{"compound": "bare Cu(100)", "system": "ordered monolayer of the phosphonic acid C2H7O3P (R-PO(OH)2 → RPO3H* + ½ H2, R = ethyl)", "method": "rev-vdW-DF2", "remark": "this kind of calculation missed its lab check; at one density or more, a proton has passed between the heads, so the equation gives their average form", "grafting density σ with minimum energy per molecule (σ = 3.94, 4.51 or 5.26) [molecules/nm²]": 5.26}
{"compound": "bare monoclinic HfO2(001)", "system": "ordered monolayer of the carboxylic acid C11H5F17O2 (R-COOH → RCOO* + H*, R = 1H,1H,2H,2H-perfluorodecyl, H* on a surface anion)", "method": "rev-vdW-DF2", "remark": "this kind of calculation missed its lab check; at one density or more, includes a rearrangement of the surface", "grafting density σ with minimum energy per molecule (σ = 1.9, 2.53 or 3.79) [molecules/nm²]": 1.90}
{"compound": "OH-terminated α-Al₂O₃(0001) with a bridging OH density of 15.3 nm⁻²", "system": "ordered monolayer of the silanetriol C4H12O3Si (O-H* + R-Si(OH)3 → O-Si(OH)2R* + H2O, R = butyl)", "method": "r2SCAN+rVV10 on rev-vdW-DF2 geometries", "remark": "this kind of calculation missed its lab check; the silanes aren't cross-linked", "energetically most favourable coverage on a per-molecule basis, of 3.41 and 5.11 [molecules/nm²]": 3.41}
{"compound": "clean anatase TiO₂(101) surface", "system": "ordered monolayer of the phosphonic acid C8H19O3P (R-PO(OH)2 → RPO3H* + H*, R = octyl, H* on a surface anion)", "method": "optB88-vdW on rev-vdW-DF2 geometries", "remark": "this kind of calculation missed its lab check; at one density or more, protons moved, so the layer isn't quite the equation's product", "grafting density σ with minimum energy per molecule (σ = 2.58, 3.45 or 5.17) [molecules/nm²]": 2.58}